crystal; case; theory; remark; result
non-crystalline SiO2 with 4.1 surface OH groups per square nanometer; acetone adsorbed, surface cell area 1.45 nm²; transition-state theory on r2SCAN+rVV10; "not checked against measurements; one patch of a glass that a learned potential made; the slab has a lower form"; "molecular desorption activation energy from the local Arrhenius slope at 250 °C 1.06 eV; log10 of the pre-exponential for desorption of the adsorbed molecule without reaction, in s⁻¹, at 250 °C 17.5; log10 k_des (k_des in s⁻¹) for desorption of the intact molecule at 150 °C 4.9; log10 k_des (k_des in s⁻¹) for desorption of the intact molecule at 250 °C 7.3; log10 k_des (k_des in s⁻¹) for desorption of the intact molecule at 350 °C 8.9; log10 k_des (k_des in s⁻¹) for desorption of the intact molecule at 450 °C 10.1"
bare W(110); "bis(ethylcyclopentadienyl)ruthenium adsorbed on a full inhibitor layer of butanethiol (bound by BuSH → C4H9* + S* + ½ H2; 2.7 per nm²), 1.48 nm² cell"; transition-state theory on r2SCAN+rVV10; "not checked against measurements; with estimated vibrations"; "molecular desorption activation energy from the local Arrhenius slope at 250 °C 0.81 eV; log10 of the pre-exponential for desorption of the adsorbed molecule without reaction, in s⁻¹, at 250 °C 18.2; log10 k_des (k_des in s⁻¹) for desorption of the intact molecule at 150 °C 8.6; log10 k_des (k_des in s⁻¹) for desorption of the intact molecule at 250 °C 10.5; log10 k_des (k_des in s⁻¹) for desorption of the intact molecule at 350 °C 11.7"
a-Si3N4 with 4.3 NH2/nm² and 4.3 NH/nm²; "RuO4 adsorbed on a full inhibitor layer of butanoic acid (bound by nPrCOOH + NH2* → C4H7O2* + NH3; 4.3 per nm²), surface cell area 1.16 nm²"; transition-state theory on rev-vdW-DF2//r2SCAN+rVV10; "not checked against measurements; one patch of a glass that a learned potential made; the slab has a lower form; with estimated vibrations"; "molecular desorption activation energy from the local Arrhenius slope at 250 °C 0.34 eV; log10 k_des (k_des in s⁻¹) for desorption of the intact molecule at 150 °C 11.4; log10 k_des (k_des in s⁻¹) for desorption of the intact molecule at 250 °C 12.2; log10 k_des (k_des in s⁻¹) for desorption of the intact molecule at 350 °C 12.7"
non-crystalline HfO2 with 6.7 surface OH groups per square nanometer; benzotriazole adsorbed, surface cell area 1.19 nm²; transition-state theory on ωB97M-V//r2SCAN+rVV10; "not checked against measurements; one patch of a glass that a learned potential made"; "molecular desorption activation energy from the local Arrhenius slope at 250 °C 1.51 eV; log10 k_des (k_des in s⁻¹) for desorption of the intact molecule at 150 °C 0.5; log10 k_des (k_des in s⁻¹) for desorption of the intact molecule at 250 °C 3.9; log10 k_des (k_des in s⁻¹) for desorption of the intact molecule at 350 °C 6.2; log10 k_des (k_des in s⁻¹) for desorption of the intact molecule at 450 °C 7.9"
bare Ru(0001) slab; "H2O adsorbed on a full inhibitor layer of hexamethyldisilazane (bound by SiMe3(NHSiMe3) → Si2C6H18N* + ½ H2; 1.9 per nm²), surface cell area 1.57 nm²"; transition-state theory on optB88-vdW//r2SCAN+rVV10; r2SCAN+rVV10 missed its lab check on layers' densities and losses; "molecular desorption activation energy from the local Arrhenius slope at 250 °C 0.40 eV; log10 k_des (k_des in s⁻¹) for desorption of the intact molecule at 150 °C 12.0; log10 k_des (k_des in s⁻¹) for desorption of the intact molecule at 250 °C 12.9"